Relaxed structures from a DFT study of AlH(CH3) adsorbed on Al-terminated RuAl(100) precovered with 1.9 PF3 per nm²

They can include metastable forms and reference structures, such as a clean host or a free molecule. Learned potentials proposed many of the starting structures, and made any amorphous part.

A slab (Al49CF6H4P2Ru36), relaxed in rev-vdW-DF2 with the first 48 atoms held:
98
Lattice="10.7907 0 0 -4.1503 9.9606 0 0 0 25" pbc="T T F"
Al 0 0 6
Al 4.15 0.83 6
Al 8.3 1.66 6
Al 1.66 2.49 6
Al 5.81 3.32 6
Al -0.83 4.15 6
Al 3.32 4.98 6
Al 7.471 5.81 6
Al 0.83 6.64 6
Al 4.98 7.471 6
Al -1.66 8.3 6
Al 2.49 9.131 6
Ru 2.075 0.415 7.496
Ru 6.225 1.245 7.496
Ru -0.415 2.075 7.496
Ru 3.735 2.905 7.496
Ru 7.886 3.735 7.496
Ru 1.245 4.565 7.496
Ru 5.395 5.395 7.496
Ru -1.245 6.225 7.496
Ru 2.905 7.056 7.496
Ru 7.055 7.886 7.496
Ru 0.415 8.716 7.496
Ru 4.565 9.546 7.496
Al 0 0 8.993
Al 4.15 0.83 8.993
Al 8.3 1.66 8.993
Al 1.66 2.49 8.993
Al 5.81 3.32 8.993
Al -0.83 4.15 8.993
Al 3.32 4.98 8.993
Al 7.471 5.81 8.993
Al 0.83 6.64 8.993
Al 4.98 7.471 8.993
Al -1.66 8.3 8.993
Al 2.49 9.131 8.993
Ru 2.075 0.415 10.489
Ru 6.225 1.245 10.489
Ru -0.415 2.075 10.489
Ru 3.735 2.905 10.489
Ru 7.886 3.735 10.489
Ru 1.245 4.565 10.489
Ru 5.395 5.395 10.489
Ru -1.245 6.225 10.489
Ru 2.905 7.056 10.489
Ru 7.055 7.886 10.489
Ru 0.415 8.716 10.489
Ru 4.565 9.546 10.489
Al 0.037 0.036 12.031
Al 4.107 0.818 12.022
Al 8.338 1.674 11.979
Al 1.642 2.44 12.048
Al 5.804 3.327 11.972
Al -0.828 4.117 11.983
Al 3.311 4.957 11.959
Al 7.464 5.804 11.969
Al 0.837 6.65 11.965
Al 4.998 7.485 11.955
Al -1.666 8.351 12.015
Al 2.473 9.121 11.963
Ru 6.249 1.25 13.428
Ru -1.242 6.216 13.423
Ru 3.722 2.869 13.527
Ru 7.895 3.725 13.519
Ru 1.219 4.573 13.5
Ru 5.392 5.401 13.471
Ru 2.914 7.055 13.47
Ru 7.089 7.894 13.52
Ru 0.407 8.714 13.526
Ru 4.537 9.565 13.484
Ru -0.433 2.103 13.635
Ru 2.124 0.391 14.089
Al 3.327 4.984 14.74
Al 4.983 7.469 14.741
Al 5.794 3.384 14.84
Al 7.406 5.785 14.85
Al 0.906 6.645 14.849
Al 8.201 1.668 14.941
Al -0.883 4.261 14.942
Al 2.502 9.056 14.858
Al 6.485 9.916 14.851
Al 4.414 0.844 14.982
Al 1.633 2.706 14.99
Al -1.582 8.07 14.991
Al 2.073 0.694 16.549
F 5.802 3.237 16.646
F 7.519 5.833 16.643
F 0.79 6.559 16.646
F 2.543 9.169 16.644
H 1.719 2.427 16.713
P 6.252 1.266 16.761
P -1.226 6.181 16.751
C 2.108 0.014 18.381
F 6.134 1.257 18.379
F -1.23 6.213 18.373
H -1.831 8.897 18.425
H 1.143 0.199 18.88
H 2.887 0.542 18.954

A slab (Al49CF6H4P2Ru36), relaxed in rev-vdW-DF2 with the first 48 atoms held:
98
Lattice="10.7907 0 0 -4.1503 9.9606 0 0 0 25" pbc="T T F"
Al 0 0 6
Al 4.15 0.83 6
Al 8.3 1.66 6
Al 1.66 2.49 6
Al 5.81 3.32 6
Al -0.83 4.15 6
Al 3.32 4.98 6
Al 7.471 5.81 6
Al 0.83 6.64 6
Al 4.98 7.471 6
Al -1.66 8.3 6
Al 2.49 9.131 6
Ru 2.075 0.415 7.496
Ru 6.225 1.245 7.496
Ru -0.415 2.075 7.496
Ru 3.735 2.905 7.496
Ru 7.886 3.735 7.496
Ru 1.245 4.565 7.496
Ru 5.395 5.395 7.496
Ru -1.245 6.225 7.496
Ru 2.905 7.056 7.496
Ru 7.055 7.886 7.496
Ru 0.415 8.716 7.496
Ru 4.565 9.546 7.496
Al 0 0 8.993
Al 4.15 0.83 8.993
Al 8.3 1.66 8.993
Al 1.66 2.49 8.993
Al 5.81 3.32 8.993
Al -0.83 4.15 8.993
Al 3.32 4.98 8.993
Al 7.471 5.81 8.993
Al 0.83 6.64 8.993
Al 4.98 7.471 8.993
Al -1.66 8.3 8.993
Al 2.49 9.131 8.993
Ru 2.075 0.415 10.489
Ru 6.225 1.245 10.489
Ru -0.415 2.075 10.489
Ru 3.735 2.905 10.489
Ru 7.886 3.735 10.489
Ru 1.245 4.565 10.489
Ru 5.395 5.395 10.489
Ru -1.245 6.225 10.489
Ru 2.905 7.056 10.489
Ru 7.055 7.886 10.489
Ru 0.415 8.716 10.489
Ru 4.565 9.546 10.489
Al 4.163 0.865 12.002
Al 8.287 1.674 11.979
Al 1.684 2.521 12
Al 5.782 3.308 12.022
Al -0.825 4.169 11.992
Al 3.334 4.944 12.021
Al 7.461 5.793 11.986
Al 0.812 6.614 11.972
Al 4.976 7.446 11.967
Al -1.673 8.309 11.978
Al 2.5 9.15 11.961
Al -4.13 9.953 11.97
Ru -0.4 2.082 13.447
Ru 0.43 8.721 13.443
Ru 2.09 0.445 13.526
Ru 7.889 3.733 13.53
Ru -1.246 6.244 13.519
Ru 2.862 7.062 13.459
Ru 7.041 7.86 13.489
Ru 4.58 9.572 13.48
Ru 6.254 1.221 13.556
Ru 3.699 2.869 13.646
Ru 1.247 4.588 13.589
Ru 5.406 5.35 13.604
Al 4.925 7.497 14.734
Al -1.723 8.308 14.834
Al 6.656 9.885 14.835
Al 8.412 1.683 14.915
Al 5.85 3.181 14.92
Al -0.848 4.231 14.891
Al 3.266 5.044 14.94
Al 7.512 5.836 14.895
Al 0.789 6.745 14.929
Al 2.589 9.138 14.881
Al 4.185 0.715 14.957
Al 1.545 2.472 14.976
Al 5.414 5.243 16.467
F 10.733 0.051 16.643
H 5.751 3.551 16.632
F -1.581 8.338 16.64
F -0.87 4.134 16.67
F 2.492 9.084 16.662
P -0.455 2.011 16.759
P 0.408 8.695 16.751
H 8.241 6.009 16.909
C 7.181 5.956 17.246
H 6.975 6.959 17.65
H 7.264 5.239 18.083
F -0.504 1.963 18.379
F 0.382 8.688 18.371

A slab (Al49CF6H4P2Ru36), relaxed in rev-vdW-DF2 with the first 48 atoms held:
98
Lattice="10.7907 0 0 -4.1503 9.9606 0 0 0 25" pbc="T T F"
Al 0 0 6
Al 4.15 0.83 6
Al 8.3 1.66 6
Al 1.66 2.49 6
Al 5.81 3.32 6
Al -0.83 4.15 6
Al 3.32 4.98 6
Al 7.471 5.81 6
Al 0.83 6.64 6
Al 4.98 7.471 6
Al -1.66 8.3 6
Al 2.49 9.131 6
Ru 2.075 0.415 7.496
Ru 6.225 1.245 7.496
Ru -0.415 2.075 7.496
Ru 3.735 2.905 7.496
Ru 7.886 3.735 7.496
Ru 1.245 4.565 7.496
Ru 5.395 5.395 7.496
Ru -1.245 6.225 7.496
Ru 2.905 7.056 7.496
Ru 7.055 7.886 7.496
Ru 0.415 8.716 7.496
Ru 4.565 9.546 7.496
Al 0 0 8.993
Al 4.15 0.83 8.993
Al 8.3 1.66 8.993
Al 1.66 2.49 8.993
Al 5.81 3.32 8.993
Al -0.83 4.15 8.993
Al 3.32 4.98 8.993
Al 7.471 5.81 8.993
Al 0.83 6.64 8.993
Al 4.98 7.471 8.993
Al -1.66 8.3 8.993
Al 2.49 9.131 8.993
Ru 2.075 0.415 10.489
Ru 6.225 1.245 10.489
Ru -0.415 2.075 10.489
Ru 3.735 2.905 10.489
Ru 7.886 3.735 10.489
Ru 1.245 4.565 10.489
Ru 5.395 5.395 10.489
Ru -1.245 6.225 10.489
Ru 2.905 7.056 10.489
Ru 7.055 7.886 10.489
Ru 0.415 8.716 10.489
Ru 4.565 9.546 10.489
Al 4.187 0.831 12.011
Al 8.272 1.631 12.01
Al 1.678 2.502 11.96
Al 5.795 3.285 12.001
Al -0.848 4.159 11.973
Al 3.311 4.978 11.986
Al 7.484 5.8 11.97
Al 0.846 6.653 11.986
Al 4.972 7.486 11.985
Al -1.64 8.316 11.978
Al 2.489 9.166 12.02
Al 6.614 9.937 11.973
Ru -0.411 2.063 13.443
Ru 5.4 5.383 13.443
Ru 2.042 0.442 13.46
Ru 7.866 3.717 13.523
Ru 1.233 4.532 13.49
Ru -1.231 6.257 13.479
Ru 2.919 7.068 13.531
Ru 7.054 7.866 13.5
Ru 3.713 2.91 13.568
Ru 0.463 8.719 13.593
Ru 4.571 9.523 13.583
Ru 6.25 1.292 13.672
Al 4.066 0.857 14.842
Al -0.854 4.219 14.823
Al 7.556 5.826 14.845
Al -1.688 8.346 14.823
Al 1.556 2.475 14.93
Al 3.235 4.974 14.882
Al 0.844 6.536 14.853
Al 5.014 7.357 14.913
Al 6.652 9.865 14.895
Al 8.43 1.688 14.958
Al 5.781 3.441 14.976
Al 2.573 9.145 14.964
Al 0.462 8.577 16.464
F -0.8 4.064 16.639
H 0.697 6.868 16.581
F 3.326 5.005 16.659
F 7.394 5.796 16.651
F -4.129 9.958 16.666
P -0.405 2.133 16.753
P 5.437 5.413 16.754
H 3.379 9.24 16.945
C 2.314 9.131 17.259
H 6.25 0.111 17.79
H 2.378 8.306 17.991
F -0.435 2.171 18.372
F 5.466 5.394 18.375

A slab (Al49CF6H4P2Ru36), relaxed in rev-vdW-DF2 with the first 48 atoms held:
98
Lattice="10.7907 0 0 -4.1503 9.9606 0 0 0 25" pbc="T T F"
Al 0 0 6
Al 4.15 0.83 6
Al 8.3 1.66 6
Al 1.66 2.49 6
Al 5.81 3.32 6
Al -0.83 4.15 6
Al 3.32 4.98 6
Al 7.471 5.81 6
Al 0.83 6.64 6
Al 4.98 7.471 6
Al -1.66 8.3 6
Al 2.49 9.131 6
Ru 2.075 0.415 7.496
Ru 6.225 1.245 7.496
Ru -0.415 2.075 7.496
Ru 3.735 2.905 7.496
Ru 7.886 3.735 7.496
Ru 1.245 4.565 7.496
Ru 5.395 5.395 7.496
Ru -1.245 6.225 7.496
Ru 2.905 7.056 7.496
Ru 7.055 7.886 7.496
Ru 0.415 8.716 7.496
Ru 4.565 9.546 7.496
Al 0 0 8.993
Al 4.15 0.83 8.993
Al 8.3 1.66 8.993
Al 1.66 2.49 8.993
Al 5.81 3.32 8.993
Al -0.83 4.15 8.993
Al 3.32 4.98 8.993
Al 7.471 5.81 8.993
Al 0.83 6.64 8.993
Al 4.98 7.471 8.993
Al -1.66 8.3 8.993
Al 2.49 9.131 8.993
Ru 2.075 0.415 10.489
Ru 6.225 1.245 10.489
Ru -0.415 2.075 10.489
Ru 3.735 2.905 10.489
Ru 7.886 3.735 10.489
Ru 1.245 4.565 10.489
Ru 5.395 5.395 10.489
Ru -1.245 6.225 10.489
Ru 2.905 7.056 10.489
Ru 7.055 7.886 10.489
Ru 0.415 8.716 10.489
Ru 4.565 9.546 10.489
Al 0.015 -0.001 11.97
Al 4.159 0.852 11.993
Al 8.287 1.66 11.967
Al 1.681 2.505 11.992
Al 5.771 3.334 12.017
Al -0.84 4.159 11.962
Al 3.346 4.953 12.028
Al 7.444 5.794 11.984
Al 0.857 6.633 11.964
Al 4.973 7.44 12
Al -1.675 8.319 11.968
Al 2.502 9.13 11.973
Ru -0.415 2.091 13.445
Ru 0.419 8.714 13.446
Ru 2.09 0.434 13.53
Ru 6.247 1.216 13.534
Ru 7.89 3.712 13.495
Ru 1.197 4.574 13.525
Ru -1.2 6.256 13.47
Ru 2.904 7.06 13.509
Ru 7.036 7.875 13.478
Ru 4.577 9.582 13.495
Ru 3.696 2.843 13.627
Ru 5.372 5.374 13.867
Al 5.854 3.168 14.832
Al 7.607 5.835 14.754
Al -1.732 8.295 14.84
Al -4.123 9.92 14.827
Al 8.414 1.677 14.927
Al -0.863 4.235 14.888
Al 3.139 4.957 14.855
Al 0.824 6.748 14.921
Al 4.953 7.647 14.891
Al 2.564 9.146 14.878
Al 4.17 0.694 14.966
Al 1.529 2.466 14.963
Al 5.348 5.624 16.414
F -0.031 0.107 16.648
H 5.021 7.32 16.62
F -1.592 8.287 16.644
F -0.876 4.187 16.655
F 2.464 9.132 16.66
P -0.435 2.022 16.77
P 0.388 8.696 16.761
H 5.8 3.7 18.088
C 5.688 4.793 18.158
F -0.434 1.969 18.39
F 0.358 8.729 18.381
H 6.615 5.199 18.593
H 4.864 5.007 18.856

A slab (Al48F6P2Ru36), relaxed in rev-vdW-DF2 with the first 48 atoms held:
92
Lattice="10.7907 0 0 -4.1503 9.9606 0 0 0 25" pbc="T T F"
Al 0 0 6
Al 4.15 0.83 6
Al 8.3 1.66 6
Al 1.66 2.49 6
Al 5.81 3.32 6
Al -0.83 4.15 6
Al 3.32 4.98 6
Al 7.471 5.81 6
Al 0.83 6.64 6
Al 4.98 7.471 6
Al -1.66 8.3 6
Al 2.49 9.131 6
Ru 2.075 0.415 7.496
Ru 6.225 1.245 7.496
Ru -0.415 2.075 7.496
Ru 3.735 2.905 7.496
Ru 7.886 3.735 7.496
Ru 1.245 4.565 7.496
Ru 5.395 5.395 7.496
Ru -1.245 6.225 7.496
Ru 2.905 7.056 7.496
Ru 7.055 7.886 7.496
Ru 0.415 8.716 7.496
Ru 4.565 9.546 7.496
Al 0 0 8.993
Al 4.15 0.83 8.993
Al 8.3 1.66 8.993
Al 1.66 2.49 8.993
Al 5.81 3.32 8.993
Al -0.83 4.15 8.993
Al 3.32 4.98 8.993
Al 7.471 5.81 8.993
Al 0.83 6.64 8.993
Al 4.98 7.471 8.993
Al -1.66 8.3 8.993
Al 2.49 9.131 8.993
Ru 2.075 0.415 10.489
Ru 6.225 1.245 10.489
Ru -0.415 2.075 10.489
Ru 3.735 2.905 10.489
Ru 7.886 3.735 10.489
Ru 1.245 4.565 10.489
Ru 5.395 5.395 10.489
Ru -1.245 6.225 10.489
Ru 2.905 7.056 10.489
Ru 7.055 7.886 10.489
Ru 0.415 8.716 10.489
Ru 4.565 9.546 10.489
Al 0.023 0.035 12.014
Al 4.125 0.822 11.991
Al 8.326 1.668 11.991
Al 1.636 2.455 12.013
Al 5.813 3.328 11.975
Al -0.827 4.124 11.991
Al 3.307 4.961 11.962
Al 7.464 5.805 11.976
Al 0.836 6.646 11.976
Al 4.993 7.49 11.962
Al -1.662 8.327 11.991
Al 2.487 9.122 11.976
Ru 6.225 1.244 13.445
Ru -1.245 6.226 13.445
Ru 3.739 2.877 13.525
Ru 7.896 3.729 13.531
Ru 1.218 4.559 13.524
Ru 5.386 5.402 13.482
Ru 2.914 7.05 13.482
Ru 7.083 7.892 13.526
Ru 0.407 8.722 13.533
Ru 4.56 9.574 13.525
Ru 2.121 0.384 13.659
Ru -0.462 2.106 13.659
Al 1.671 2.507 14.83
Al 5.801 3.385 14.849
Al 3.318 4.978 14.754
Al 4.982 7.474 14.754
Al 6.628 9.944 14.83
Al 7.405 5.794 14.857
Al 0.895 6.656 14.857
Al 2.502 9.063 14.864
Al 4.283 0.828 14.97
Al 8.168 1.661 14.97
Al -0.882 4.272 14.972
Al -1.608 8.178 14.968
F 5.79 3.25 16.649
F 7.511 5.849 16.647
F 0.786 6.585 16.649
F 2.525 9.174 16.647
P 6.226 1.265 16.758
P -1.241 6.215 16.758
F 6.231 1.28 18.377
F -1.237 6.194 18.376
